DFT results

Formula, Symmetry, System, Method, Remark, Result
Ga2BP3, "P3m1, #156", -1.5% (0001) biaxial strain, DFT (r2SCAN), -, lattice parameter a 3.593 angstrom; lattice parameter c 9.081 angstrom; mass density 3.978 g/cm³; ⟨d_NN⟩ 2.149 angstrom; shortest P nearest-neighbour distance 1.961 angstrom; maximum distance from P to its first-shell neighbors 2.346 angstrom
HfNbMo2, Pm, -, DFT-PBEsol, without LO-TO splitting, highest phonon wavenumber at q = 0 (without LO–TO splitting) 222 cm⁻¹
NaCaSb, "F-43m, #216", -, MN15, -, theoretical lowest direct bandgap 3.158 eV
Cu2CrS4, I-42m, -, PBEsol+DMFT, -, maximum dynamically screened moment of a d shell in the paramagnetic state 0.074 μB; largest instantaneous d-shell moment m_inst 1.846 μB